First-principles data

- PbSiO3 (Pm-3m): WC electron band mass 0.31 m₀